DFT results

At the r²SCAN+rVV10 shifted to the HSE06 gap level, K2Sc2ZrTe6 (space group C2/m, #12) shows a static refractive index n(0) of 2.89, a high-frequency relative permittivity of 8.36, a RI at 589 nm of 3.46, a birefringence in the long-wavelength limit of 0.516, a birefringence value (Δn) at λ = 589 nm of 0.700 and an energy at which direct absorption first reaches 1 per micrometre of 1.55 eV.